Relaxed structures from a DFT study of interstitial H near the interface of Hf0.5Zr0.5O2/SiO2 on Si(001)

They can include metastable forms and reference structures, such as a clean host or a free molecule. Learned potentials proposed many of the starting structures, and made any amorphous part.

A periodic cell (H9Hf34O260Si244Zr32, charge -1), relaxed in HSE06:
579
Lattice="10.8885 10.8885 0 -10.8885 10.8885 0 1.0861 -0.355 38.0228" pbc="T T T"
O -2.56 8.112 0.226
O -8.03 13.61 0.175
O 2.861 13.614 0.17
O -2.561 18.999 0.228
Si -1.418 9.265 0.267
Si -6.854 14.735 0.298
Si 4.036 14.74 0.292
Si -1.421 20.154 0.269
Si 1.597 1.724 0.429
Si 2.015 7.053 0.373
Si -6.774 9.392 0.444
Si 4.116 9.391 0.441
Si 1.602 12.614 0.421
Si 2.012 17.944 0.381
Si -3.678 6.971 0.504
Si -3.679 17.858 0.506
Si -1.705 3.571 0.629
Si -3.38 12.681 0.584
Si 7.51 12.683 0.58
Si -1.706 14.459 0.627
Si 0.252 8.146 1.549
Si -8.056 10.942 1.637
Si 2.834 10.943 1.631
Si 0.249 19.037 1.554
Si 3.028 5.459 1.723
Si -2.401 10.902 1.721
Si 8.485 10.903 1.721
Si -5.212 13.667 1.671
Si 5.677 13.669 1.666
Si 3.029 16.348 1.724
Si -2.573 5.384 1.812
Si -5.246 8.19 1.759
Si 5.642 8.189 1.759
Si -2.573 16.271 1.811
Si 0.106 2.758 1.867
Si 0.108 13.645 1.86
Si -1.094 6.793 3.002
Si -9.356 9.531 3.009
Si 1.533 9.531 3.004
Si -6.612 12.266 2.991
Si 4.277 12.267 2.987
Si -1.095 17.681 3.002
Si 1.565 4.156 3.076
Si -6.543 6.798 3.134
Si 4.345 6.797 3.133
Si -3.847 9.569 3.056
Si 7.04 9.569 3.056
Si 1.564 15.043 3.073
Si -1.103 1.288 3.2
Si -3.96 4.105 3.166
Si -1.1 12.178 3.198
Si -3.959 14.994 3.168
Si -2.536 2.705 4.444
Si 0.218 5.487 4.447
Si -7.973 8.187 4.394
Si -2.476 8.162 4.377
Si 2.916 8.188 4.392
Si -5.253 10.913 4.392
Si 5.635 10.914 4.391
Si -7.955 13.627 4.387
Si -2.535 13.593 4.443
Si 2.933 13.626 4.384
Si 0.218 16.374 4.446
Si -2.477 19.05 4.378
Si -5.243 5.464 4.543
Si -10.629 10.833 4.504
Si 0.261 10.833 4.501
Si -5.242 16.353 4.543
Si -1.152 4.088 5.778
Si 4.257 4.079 5.812
Si -3.826 6.832 5.809
Si 1.573 6.842 5.786
Si -6.598 9.54 5.767
Si -1.146 9.494 5.802
Si 4.29 9.541 5.766
Si -3.901 12.249 5.787
Si 6.985 12.248 5.787
Si -9.279 12.257 5.793
Si 1.61 12.257 5.792
Si -1.151 14.977 5.778
Si 4.255 14.967 5.81
Si -3.827 17.721 5.809
Si 1.572 17.729 5.787
Si -1.148 20.381 5.803
Si 0.217 2.725 7.138
Si 2.915 5.47 7.143
Si -5.222 8.188 7.143
Si 5.666 8.188 7.143
Si -2.52 10.883 7.12
Si 8.366 10.881 7.12
Si -5.246 13.615 7.148
Si 0.218 13.613 7.138
Si 5.64 13.614 7.146
Si 2.912 16.356 7.143
Si -2.492 5.445 7.169
Si 0.212 8.155 7.172
Si -7.932 10.903 7.166
Si 2.956 10.904 7.165
Si -2.492 16.334 7.17
Si 0.211 19.041 7.173
Si -1.168 1.357 8.479
Si -3.885 4.078 8.502
Si 1.565 4.112 8.495
Si -6.59 6.806 8.495
Si -1.14 6.803 8.542
Si 4.3 6.807 8.497
Si -9.313 9.525 8.503
Si -3.857 9.544 8.508
Si 1.576 9.527 8.504
Si 7.031 9.542 8.51
Si -1.167 12.248 8.481
Si -6.57 12.264 8.531
Si 4.317 12.264 8.531
Si -3.883 14.967 8.505
Si 1.563 14.999 8.499
Si -1.141 17.69 8.545
Si 2.958 2.782 9.844
Si 0.174 10.866 9.835
Si 11.061 10.864 9.833
Si 2.956 13.668 9.846
Si -5.238 5.442 9.866
Si 0.214 5.438 9.891
Si 5.653 5.444 9.868
Si -7.932 8.176 9.864
Si -2.518 8.173 9.884
Si 2.958 8.179 9.864
Si 8.37 8.172 9.888
Si -5.189 10.91 9.877
Si 5.697 10.909 9.877
Si -2.534 13.593 9.864
Si 8.351 13.59 9.858
Si 0.212 16.325 9.897
Si 1.565 1.374 11.076
Si 1.565 12.262 11.083
Si -1.199 4.078 11.198
Si -3.898 6.811 11.223
Si 1.591 6.818 11.222
Si 6.992 6.811 11.231
Si -6.528 9.529 11.203
Si 4.359 9.531 11.207
Si -1.198 14.967 11.212
Si 1.591 17.705 11.225
Si 4.322 4.104 11.278
Si -1.177 9.535 11.269
Si 9.711 9.534 11.271
Si -3.856 12.245 11.295
Si 7.032 12.243 11.293
Si 4.319 14.99 11.278
Si 0.177 2.648 12.436
Si -7.917 10.969 12.405
Si 2.968 10.967 12.415
Si 0.181 13.536 12.448
Si -2.548 5.455 12.573
Si 2.971 5.518 12.612
Si -5.203 8.175 12.638
Si 0.225 8.169 12.583
Si 5.687 8.18 12.642
Si -2.55 16.344 12.59
Si 2.969 16.402 12.615
Si 0.225 19.058 12.585
Si -2.552 10.845 12.703
Si 8.337 10.846 12.705
Si -5.205 13.619 12.667
Si 5.68 13.614 12.664
Si 1.535 4.04 13.703
Si -9.215 9.602 13.749
Si 1.541 14.926 13.721
Si 1.669 9.597 13.759
Si -1.156 6.807 13.925
Si -6.606 12.199 13.929
Si -1.098 12.201 13.938
Si 4.282 12.199 13.935
Si 9.791 12.207 13.934
Si -1.151 17.7 13.937
Si -3.878 15.007 14.048
Si 7.016 15.007 14.028
Si -6.631 6.919 14.058
Si 4.254 6.927 14.058
Si -3.878 9.472 14.153
Si 7.014 9.475 14.161
Si 2.628 2.522 15.067
Si 0.05 5.175 15.063
Si 2.63 13.402 15.086
Si 0.05 16.061 15.074
Si 0.571 0.185 15.171
Si -2.161 2.963 15.195
Si -7.601 8.779 15.224
Si 3.283 8.781 15.238
Si -5.782 10.401 15.23
Si 5.106 10.401 15.237
Si 0.563 11.063 15.183
Si -2.161 13.842 15.203
Si -5.032 5.759 15.324
Si 5.852 5.778 15.331
Si -2.64 7.834 15.465
Si 8.258 7.843 15.48
O 1.569 1.4 15.598
O 1.563 12.279 15.593
O -1.042 4.079 15.659
O -1.046 14.964 15.663
O -3.823 6.759 15.768
O 7.074 6.766 15.764
H 0.842 5.8 16.144
H 0.836 16.685 16.158
O 3.054 3.343 16.399
O 3.051 14.185 16.438
O -2.696 13.066 16.535
O 8.173 13.09 16.525
O 0.34 10.26 16.592
H -5.501 10.83 16.629
H 5.389 10.834 16.635
O 0.335 21.144 16.571
O 5.109 5.461 16.744
O 2.512 8.675 16.709
O 5.124 16.273 16.725
O 2.511 19.558 16.693
O -1.954 8.091 16.936
O -1.961 18.981 16.964
Si 1.307 20.263 17.549
Si 1.308 9.378 17.575
O -4.395 14.488 17.827
O 6.487 14.444 17.924
Si 2.604 3.389 17.954
O -0.826 5.921 17.977
Si -3.036 13.63 18.018
Si 7.87 13.611 18.031
Si 2.583 14.257 17.989
O -0.832 16.81 17.992
O 1.084 3.985 18.087
Si 5.326 4.672 18.131
O 1.068 14.875 18.085
Si 5.317 15.534 18.144
Si -1.085 7.508 18.193
O 0.35 8.252 18.224
Si -1.076 18.396 18.209
O 0.359 19.142 18.22
O -1.65 3.486 18.494
O -8.18 12.789 18.546
O -1.669 14.381 18.501
O 3.841 4.216 18.626
Si -0.373 4.507 18.649
O 2.631 12.788 18.621
O 3.831 15.086 18.641
O -8.906 10.276 18.706
O 1.988 10.264 18.74
Si -0.383 15.392 18.661
O 7.472 12.397 18.989
O -3.515 12.463 19
O -4.954 5.593 19.299
O 5.962 5.556 19.323
Si -8.776 11.669 19.532
O -1.887 7.734 19.606
Si 2.076 11.642 19.61
O -1.833 18.625 19.647
O 0.633 1.321 19.922
O 6.731 10.048 19.952
O -4.292 10.118 19.978
O 0.563 12.096 19.993
O -0.168 4.761 20.218
Si 7.612 11.395 20.241
O -0.162 15.639 20.228
O 9.223 11.14 20.342
Si -3.407 11.465 20.258
O -1.812 11.16 20.362
Si -4.516 5.245 20.823
Si -4.493 16.085 20.848
O -7.897 11.501 20.867
O 2.957 11.498 20.937
Si -0.465 1.048 21.049
O -3.071 4.593 21.099
Si -0.582 11.897 21.086
O -3.046 15.462 21.136
Si -1.667 8.012 21.199
Si -1.659 18.875 21.247
Hf -4.888 8.847 21.344
Hf 6.023 8.791 21.29
O -4.512 6.724 21.505
O 6.36 6.673 21.53
O -0.434 8.914 21.485
O -5.593 15.051 21.475
O 5.277 15.123 21.471
O -0.513 19.863 21.617
O 3.287 5.778 21.693
O 7.237 12.006 21.669
O -3.815 12.095 21.676
O 3.245 16.704 21.676
Zr -1.174 4.488 21.836
O -0.855 2.424 21.883
O -6.736 8.274 21.925
O 4.16 8.257 21.921
O -0.923 13.301 21.884
Zr -1.125 15.353 21.869
O -2.995 8.625 22.015
O 7.876 8.556 22.039
O -1.558 6.618 22.083
O 2.872 14.075 22.127
O -1.521 17.486 22.117
O 2.864 3.17 22.187
Si 3.904 4.384 22.231
O 1.567 7.685 22.185
Si 3.869 15.311 22.214
O 1.559 18.622 22.185
O 0.162 0.304 22.349
Si 3.036 7.2 22.403
O -0.115 11.104 22.415
Si 3.023 18.113 22.41
O 5.531 10.2 22.603
O -5.494 10.308 22.623
Hf -7.731 11.958 22.789
Hf 3.159 12.049 22.87
Zr 0.697 9.244 23.114
O 0.396 4.801 23.172
O 0.405 15.642 23.225
Zr 0.695 20.14 23.16
O -8.301 10.006 23.309
O 2.561 10.001 23.27
Zr -3.298 6.669 23.352
Zr -3.292 17.539 23.37
O 5.111 12.789 23.465
Hf 6.699 11.685 23.557
Hf -4.322 11.777 23.576
O 1.417 12.731 23.59
O -6.008 12.856 23.615
O 1.61 1.848 23.754
O 3.842 4.619 23.885
O -4.414 5.063 23.869
O 3.84 15.566 23.863
O -4.429 15.925 23.866
Hf -0.429 1.576 23.956
O -2.031 4.898 23.953
Hf -0.52 12.439 24.002
O -2.536 12.922 24.033
O 8.452 12.898 24.045
O -2.037 15.783 23.994
O 3.352 7.222 24.075
O -5.01 7.649 24.07
O 5.883 7.617 24.096
Zr 4.433 9.222 24.11
O 3.341 18.14 24.084
Hf 1.852 3.857 24.214
Zr -6.458 9.231 24.172
H 3.333 13.423 24.198
Hf 1.878 14.624 24.305
O 0.578 7.854 24.686
O 0.584 18.733 24.71
Zr -0.462 6.048 24.764
O -2.168 7.471 24.822
O -0.262 10.654 24.83
O 10.626 10.665 24.779
Zr -0.438 16.91 24.781
O -2.163 18.358 24.831
O -4.649 10.186 24.933
Hf 5.034 5.955 25.03
O 6.197 10.159 24.964
O 3.694 11.255 25.015
Zr 7.491 14.511 25.047
Hf 5.028 16.85 25.018
O -7.176 11.239 25.126
Zr -3.4 14.544 25.075
O 0.119 3.088 25.296
O 0.106 13.928 25.359
O 1.385 5.51 25.481
O 1.389 16.387 25.52
O -4.335 12.594 25.591
O 6.581 12.582 25.555
Zr 4.503 13.143 25.594
Zr -6.364 13.111 25.784
O 2.696 3.044 25.95
Hf 2.142 7.358 26.047
O 3.68 8.818 26.035
O -5.323 14.939 25.983
O 5.575 14.94 25.959
O -7.196 8.797 26.078
O 2.657 13.944 26.132
Hf 2.145 18.219 26.066
O -4.201 6.319 26.372
O 6.702 6.282 26.372
O -1.097 6.03 26.646
O 3.756 6.088 26.563
O -2.286 9.765 26.584
O 8.597 9.795 26.578
O 3.771 16.961 26.573
O -1.107 16.905 26.663
Hf -2.592 7.604 26.828
Hf 8.292 7.611 26.825
Hf -0.366 10.443 26.847
Hf 10.507 10.464 26.83
Zr -4.071 10.662 26.809
Zr 6.772 10.674 26.812
O 1.448 0.804 26.916
O -2.916 3.783 26.945
O 1.259 9.128 26.928
Zr 3.029 10.524 26.926
O 1.44 11.668 26.936
O 1.251 20.035 26.926
Zr -7.884 10.491 26.965
O -2.928 14.651 26.983
O -0.958 1.496 27.12
Hf 0.914 2.74 27.2
O -0.981 12.347 27.158
O 4.686 11.8 27.337
Hf 0.916 13.613 27.271
O -6.208 11.805 27.413
O -4.387 8.837 27.631
O 6.52 8.811 27.62
Zr -4.409 4.967 27.923
Zr -4.404 15.835 27.95
O 1.875 6.884 28.094
O -0.929 7.948 28.093
O 1.901 17.802 28.115
O -0.94 18.836 28.093
O 7.245 12.069 28.233
O -0.514 3.947 28.256
O -3.645 12.041 28.251
O -0.542 14.824 28.287
O 2.227 3.787 28.387
Hf 8.848 13.428 28.432
Zr 3.339 5.494 28.542
Hf -2.043 13.409 28.458
O -5.995 14.568 28.512
O 4.879 14.615 28.518
O 2.161 14.74 28.484
O -2.865 6.195 28.586
Zr 3.349 16.389 28.572
O -2.88 17.081 28.609
Hf -0.932 5.894 28.799
Hf -0.95 16.773 28.806
O -5.682 6.442 28.916
O 5.188 6.421 28.911
O -8.132 9.726 28.947
O 2.77 9.726 28.911
O 10.601 10.356 28.925
Zr 0.829 8.535 29.04
O -0.278 10.337 28.953
Zr 0.806 19.425 29.04
Zr 5.566 12.824 29.213
Zr -5.304 12.79 29.272
O 0.904 1.889 29.442
Hf 5.77 8.35 29.446
Hf -5.123 8.362 29.463
O 0.919 12.765 29.451
O -3.618 14.366 29.493
O 7.272 14.391 29.457
O -5.506 10.491 29.719
O 5.38 10.47 29.665
O -7.171 12.41 29.978
O 3.725 12.41 29.95
O 0.17 6.963 30.19
O 0.161 17.847 30.19
Hf 2.345 2.987 30.274
O -1.644 12.774 30.349
O 9.231 12.788 30.322
Hf 2.354 13.874 30.307
O 2.89 5.117 30.439
O -3.513 8.239 30.457
O 7.368 8.237 30.46
O 2.955 16.021 30.486
Hf -7.303 10.379 30.591
Hf 3.594 10.372 30.56
Zr 10.864 11.401 30.642
Zr -0.009 11.39 30.657
O -1.351 4.674 30.832
O -1.359 15.563 30.848
O -6.478 8.5 30.983
O 4.41 8.495 30.965
O 0.936 9.378 30.963
O 0.89 20.271 30.959
O -5.051 13.399 31.343
O 5.826 13.426 31.309
Zr -2.978 14.15 31.482
Zr 7.898 14.159 31.454
O 1.951 0.87 31.69
O 1.052 3.71 31.73
O 1.974 11.768 31.684
O 1.052 14.613 31.735
Si -0.313 4.519 32.046
Si -3.169 8.443 32.016
Si 7.708 8.446 32.018
O 3.5 3.402 32.143
Si -0.316 15.415 32.056
O -3.808 4.965 32.175
Hf 0.281 7.886 32.208
O 3.489 14.275 32.175
O -3.81 15.846 32.183
Hf 0.267 18.776 32.212
O 2.403 7.233 32.337
O -1.706 7.895 32.274
O -1.719 18.784 32.282
O -3.418 9.989 32.398
O 7.456 9.992 32.395
O -1.001 11.014 32.377
O 9.867 11.033 32.36
O 2.395 18.13 32.353
Zr 2.51 5.206 32.538
Zr 2.512 16.099 32.549
Si -6.07 13.507 32.606
Si 4.832 13.508 32.597
O 0.341 5.838 32.694
O -3.067 12.626 32.733
O 7.799 12.636 32.708
O 0.335 16.732 32.708
O -7.674 9.865 32.782
O 3.232 9.864 32.77
O -4.36 7.629 32.853
O 6.515 7.628 32.854
O 4.748 5.985 33.046
Hf -6.825 7.982 33.034
Hf 4.069 7.981 33.022
Si -2.472 11.162 33.017
Si 8.397 11.175 33.002
O -6.643 12.037 33.003
O 4.28 12.028 32.99
Si -8.147 11.384 33.077
Si 2.771 11.386 33.067
O 4.753 16.882 33.059
O -1.091 3.615 33.18
Si -4.492 5.982 33.19
Si 6.391 5.978 33.191
O -1.091 14.501 33.185
O -5.47 14.222 33.945
O 5.436 14.222 33.937
O 0.309 8.724 34.015
O 0.297 19.62 34.017
O 1.922 0.797 34.403
O 1.946 11.69 34.39
O 2.444 5.249 34.5
O 2.45 16.141 34.512
O -3.681 5.869 34.603
O -2.627 10.976 34.64
O 8.254 10.991 34.626
O -3.687 16.759 34.605
Si -0.885 3.458 34.828
Si -0.884 14.341 34.834
O 3.43 7.662 34.894
O 3.429 18.557 34.908
O 0.634 2.898 35.196
O 0.638 13.783 35.191
O -1.611 7.476 35.348
O 3.489 2.543 35.445
O -1.243 4.923 35.398
Si -0.119 8.155 35.448
O -2.071 13.404 35.362
O 3.496 13.441 35.436
O 8.812 13.414 35.356
O -1.249 15.807 35.4
O -1.615 18.362 35.35
Si -0.125 19.046 35.45
Si 1.962 1.957 35.542
Si 2.465 6.502 35.519
Si 1.972 12.847 35.532
Si -5.776 13.695 35.468
Si 5.119 13.704 35.461
Si 2.463 17.395 35.528
Si -2.389 6.076 35.571
Si 7.822 12.159 35.649
O -4.675 12.485 35.611
O 6.213 12.49 35.617
Si -2.393 16.962 35.572
Si -3.066 12.152 35.652
O 0.96 7.017 35.831
O 0.956 17.91 35.831
O -0.079 9.233 36.698
O -5.451 14.692 36.722
O 5.439 14.701 36.717
O -0.085 20.124 36.7
O 1.88 1.258 37.005
O 2.896 5.928 36.981
O 1.89 12.146 36.994
O 2.887 16.82 36.992
O -3.014 6.015 37.07
O -3.018 16.902 37.072
O -2.737 11.695 37.158
O 8.161 11.697 37.152
H -0.136 3.644 37.325
H -5.041 9.612 37.258
H 5.851 9.609 37.256
H -0.14 14.531 37.322
O -6.774 7.909 37.998
O 4.116 7.908 37.993
